Simulation summary

* InSiS$_{3}$, neutral antisite silicon on the indium sublattice in a sheet, 30-atom cell, from the pure elements: LAK (remark: doubtful: it includes the strain energy of another functional's geometry) ΔE$_{f}$ 1.70 eV
* Sn$_{5}$Ge$_{4}$Si$_{3}$ in Pm, No. 6, neutral missing silicon atom (next to 4 Sn), 24-atom cell, from the pure elements: HSE06 (remark: doubtful: it includes the strain energy of another functional's geometry) ΔE$_{f}$ 1.25 eV
* MgCd3SeTe3 in P3m1, neutral Te-on-Cd antisite (next to 1 Se and 3 Te), 32-atom cell, from the pure elements: r²SCAN ΔE$_{f}$ 2.66 eV
* Li2TlGaSe4 in I-4, neutral Ga vacancy, 64-atom cell, from the pure elements: r²SCAN ΔE$_{f}$ 4.28 eV
* Pt$_{2}$NiAl$_{3}$ in R3m, No. 160, neutral native aluminum interstitial, 24-atom cell, from the pure elements: OFR2 (remark: doubtful: it includes the strain energy of another functional's geometry) ΔE$_{f}$ -2.55 eV
* In$_{4}$Al$_{2}$NP$_{5}$ in Pm, No. 6, neutral antisite aluminum on the phosphorus sublattice (site 1 of 5), 24-atom cell, from the pure elements: r2SCAN+D3(BJ) (remark: doubtful) ΔE$_{f}$ 3.82 eV
* Cd$_{5}$S$_{2}$Se$_{3}$ in C2, No. 5, neutral oxygen in an interstitial position, 40-atom cell, from the pure elements: HSE06 ΔE$_{f}$ 0.26 eV
* Nb$_{2}$WMoSe$_{8}$ in P-6m2, No. 187, neutral antisite tungsten on the niobium sublattice, 36-atom cell, from the pure elements: rVV10 ΔE$_{f}$ 0.99 eV